Computed values

Calculations on one He atom captured by the Si monovacancy in orthorhombic Si₂Zr [Cmcm] (the lowest of the inequivalent Si sites, He next to 4 Zr and 6 Si) with r²SCAN yield a He vibrational energy ħω (lowest of three modes, frozen host lattice) of 27 meV, a second-lowest of the three local vibrational mode energies of He (host atoms fixed) of 49 meV and a ħω_max of the three He modes (fixed host) of 55 meV.
Calculations on interstitial He in W [Pm-3n] (another low site, He next to 4 W, 1.61 Å from the nearest ideal W site) with r²SCAN yield a He vibrational energy ħω (lowest of three modes, frozen host lattice) of 42 meV, a second-lowest of the three local vibrational mode energies of He (host atoms fixed) of 62 meV and a ħω_max of the three He modes (fixed host) of 89 meV.